Calculated properties

At the scalar-relativistic LDA level, an isolated Fe⁰–Hf⁰ atom pair (lowest state found, E(AB) − E(A) − E(B)) (remark: not checked against measurements; lacks spin-orbit coupling, which matters here) shows an interaction energy ΔE_int at 1.6 Å of -3.365 eV and an interaction energy ΔE_int at 1.8 Å of -5.472 eV.

According to rev-vdW-DF2, the band of the O-H stretch of weakly hydrogen-bonded OH bonded to two Hf (one mode per cell) at the reacting site after the step OH* + aniline → NHPh* + H2O on hydroxylated monoclinic HfO2(-111), with 2.3 terminal OH and 2.3 bridging OH per nm² (1.3 nm² cell) (remark: the product may have lower forms) has a bond length averaged over the stretching bonds of 0.987 Å.

According to HSE06-D3(BJ)//r2SCAN+rVV10, the reaction SiHCl3(g) → SiCl3* + H* (dissociative adsorption) at neighbouring atoms of two dimers in one row (bare Si and bare Si) on clean Si(001)-(2×1) surface (lateral cell area of 2.36 nm²) (remark: not checked against measurements) has an adsorption energy before reaction (negative if bound) of -0.55 eV.

According to r2SCAN on r2SCAN+rVV10 geometries, a Cl atom (in Cl4Mo; bonded to Mo, and to Ru of the surface; one of 2 alike) of the adsorbed product of the step MoCl5 → MoCl4* + Cl* on bare Ru(0001) surface (0.99 nm⁻² coverage) (remark: the product may have lower forms) has an atoms-in-molecules (AIM) charge on Cl in the ground state of -0.56 e, a Bader charge on Cl in the core-hole state, including the charge of the hole of -0.02 e and an adsorbate Bader electron gain in the core-hole state (overstates charge transfer) of 0.66.

At the LDA on r2SCAN+rVV10 geometries level, Sc in place of Al paired with a vacancy of N at the 180° domain wall on (21-30) in wurtzite AlN (an IDB* with a kink every 2½ cells, whose step moves those kinks, charge +1, defect at (0.333, 0.667, 0) and (0.333, 0.667, -0.5) of the non-polar parent's cell, one defect per 82 Å² of wall) (remark: not checked against measurements; uncorrected for its images' field, which can attract the wall) shows a defect–domain-wall binding energy (positive = attractive) of 0.291 eV and an abs(E_domain 1 − E_domain 2) of the defect of 0.189 eV.

At the B3LYP-D4/C-PCM with no outer waters level, [TiF2(H2O)4]²⁺(aq) (singlet with an octahedral ligand arrangement) shows a highest ν_harm of 3797 cm-1.

At the PBEsol level, wurtzite GaN with Ge on 6.25% of the cation sites and compensating vacancies on 2.08% of the cation sites (stress-free, one quasi-random Ga44Ge3N48 cell, lowest unconstrained path found for polarization reversal in 48 formula units) (remark: not checked against measurements) shows a ferroelectric switching barrier of 95.2 meV per formula unit.

At the CCSD(T)//ωB97X-D3(BJ) level, the reaction ReOF2(g) + e⁻ → ReOF⁻(g) + F(g) (remark: not checked against measurements; some of this molecule's thresholds have a large triples correction) shows a thermodynamic threshold (T = 0 K) of 3.08 eV.